First-principles data

Formula, Case, Functional, Remark, Result
amorphous SiO2 film surface with an areal OH density of 4.1/nm², "reaction O-H* + SiH(NMe2)3 → O-SiH(NMe2)2* + HNMe2 (SiH(NMe2)3 = tris(dimethylamino)silane), A = 1.45 nm², P = 10 Pa", transition-state theory on HSE06-D3(BJ)//r2SCAN+rVV10, r2SCAN+rVV10 missed its lab check on sticking probabilities; one patch of a glass that a learned potential made; the slab has a lower form, "log10 of net reaction events per site per second at 150 °C, disregarding competing reactions 2.1; log10 of net reaction events per site per second at 250 °C, disregarding competing reactions 1.1; log10 of net reaction events per site per second at 350 °C, disregarding competing reactions 0.4; log10 of net reaction events per site per second at 450 °C, disregarding competing reactions -0.1"
amorphous Al2O3 film surface with an areal OH density of 7.2/nm², "reaction O-H* + Hf(NMe2)4 → O-Hf(NMe2)3* + HNMe2 (Hf(NMe2)4 = tetrakis(dimethylamido)hafnium) at a full inhibitor layer of ethanol (bound by EtOH + OH* → C2H5O* + H2O; 5.4 per nm²), A = 1.11 nm², P = 10 Pa", transition-state theory on r2SCAN+rVV10, "not checked against measurements; a surface atom is drawn up, over an unknown barrier; from a constrained structure, not a true saddle; one patch of a glass that a learned potential made; the slab has a lower form; the top may be a constrained point on the way into the layer; with estimated vibrations", "log10 of net reaction events per site per second at 150 °C, disregarding competing reactions -13.2; log10 of net reaction events per site per second at 250 °C, disregarding competing reactions -11.7; log10 of net reaction events per site per second at 350 °C, disregarding competing reactions -10.7"
a-Si3N4 with 4.3 NH2/nm² and 4.3 NH/nm², "reaction N-H* + HfCl4 → N-HfCl3* + HCl at a full inhibitor layer of butyltrihydroxysilane (bound by Si(nBu)(OH)3 + NH2* → SiC4H11O3* + NH3; 3.4 per nm²), less one molecule per cell,, A = 1.16 nm², P = 10 Pa", transition-state theory on rev-vdW-DF2//r2SCAN+rVV10, not checked against measurements; an unconfirmed saddle; its edge-sharing tetrahedra may be unusually reactive; one patch of a glass that a learned potential made; the reference layer relaxed to a lower form; the separated products may be too high; the slab has a lower form; with estimated vibrations, "log10 of net reaction events per site per second at 150 °C, disregarding competing reactions -9.4; log10 of net reaction events per site per second at 250 °C, disregarding competing reactions -5.1; log10 of net reaction events per site per second at 350 °C, disregarding competing reactions -4.0"
bare W(110), "reaction APTES → C9H22NO3Si* + H* (by C-H scission; APTES = (3-aminopropyl)triethoxysilane), 1.13 nm² cell, gas at 10 Pa", transition-state theory on optB88-vdW//r2SCAN+rVV10, r2SCAN+rVV10 missed its lab check on sticking probabilities; with estimated vibrations, "log10 of net reaction events per site per second at 150 °C, disregarding competing reactions 4.2; log10 of net reaction events per site per second at 250 °C, disregarding competing reactions 4.2; log10 of net reaction events per site per second at 350 °C, disregarding competing reactions 4.2; log10 of net reaction events per site per second at 450 °C, disregarding competing reactions 4.1"
bare Ru(0001), "reaction PhPO3H2 → C6H6O3P* + H* (by O-H scission; PhPO3H2 = phenylphosphonic acid), 1.01 nm² cell, gas at 10 Pa", transition-state theory on r2SCAN+rVV10, this method missed its lab check on sticking probabilities, "log10 of net reaction events per site per second at 150 °C, disregarding competing reactions 4.3; log10 of net reaction events per site per second at 250 °C, disregarding competing reactions 4.3; log10 of net reaction events per site per second at 350 °C, disregarding competing reactions 4.2; log10 of net reaction events per site per second at 450 °C, disregarding competing reactions 4.2"
"TiN (100), bare", "reaction [C4H9N]H* + Ru(EtCp)2 → [C4H9N]Ru(EtCp)* + EtCpH (Ru(EtCp)2 = bis(ethylcyclopentadienyl)ruthenium) at a full inhibitor layer of butylamine (bound by BuNH2 → C4H10N* + ½ H2; 5.6 per nm²), A = 1.78 nm², P = 10 Pa", transition-state theory on optB88-vdW//r2SCAN+rVV10, "not checked against measurements; a structure isn't fully relaxed; from a constrained structure, not a true saddle; its electronic state is in doubt; the final products' energy is unknown; with estimated vibrations", "log10 of net reaction events per site per second at 150 °C, disregarding competing reactions -81.4; log10 of net reaction events per site per second at 250 °C, disregarding competing reactions -66.0; log10 of net reaction events per site per second at 350 °C, disregarding competing reactions -55.5"
amorphous HfO2 film surface with an areal OH density of 6.7/nm², "reaction O-H* + HfCl4 → O-HfCl3* + HCl at a full inhibitor layer of hexanethiol (bound by HexSH + OH* → C6H13S* + H2O; 4.2 per nm²), A = 1.19 nm², P = 10 Pa", transition-state theory on optB88-vdW//r2SCAN+rVV10, "not checked against measurements; from a constrained structure, not a true saddle; one patch of a glass that a learned potential made; the separated products may be too high; the true top may be higher; with estimated vibrations", "log10 of net reaction events per site per second at 150 °C, disregarding competing reactions -6.4; log10 of net reaction events per site per second at 250 °C, disregarding competing reactions -5.4; log10 of net reaction events per site per second at 350 °C, disregarding competing reactions -4.7"